Computed values

initially clean Mo(110) with 3.6 S atoms added per nm², recoil ejection of Mo from the surface, kick along the outward normal to the Mo atom, which has 10 Mo-Mo and 1 Mo-S bonds to the surface and lies 1.68 Å below the highest atom, 0.84 nm² cell at 0 K, one trajectory after a recoil of 8.081 eV
functional: r²SCAN molecular dynamics
molybdenum height increase Δh at 135.73 fs: 3.52 angstrom
molybdenum height increase Δh at 173.95 fs: 4.03 angstrom
molybdenum height increase Δh at 216.42 fs: 4.52 angstrom